First-principles data

[GGA-PBEsol] InGaAs2 (P3m1): c44 = 25.89 GPa, Voigt-Reuss-Hill Poisson ratio ν_VRH = 0.280, calculated Vickers hardness (empirical relation) = 4.705 GPa, longitudinal acoustic velocity (polycrystalline average) = 4.318 km/s, shear sound speed (polycrystalline) = 2.388 km/s, Debye temperature from elastic constants = 269.4 K
[PET-OMat-S (machine-learned potential)] HfBaPCl (#160): c44 = 19.44 GPa, Voigt-Reuss-Hill Poisson ratio ν_VRH = 0.295, longitudinal acoustic velocity (polycrystalline average) = 3.268 km/s, shear sound speed (polycrystalline) = 1.761 km/s, Debye temperature from elastic constants = 199.1 K